[r²SCAN] CaNb2O6(010) (space group #12), 7.6 Å film: computed smallest direct gap = 4.099 eV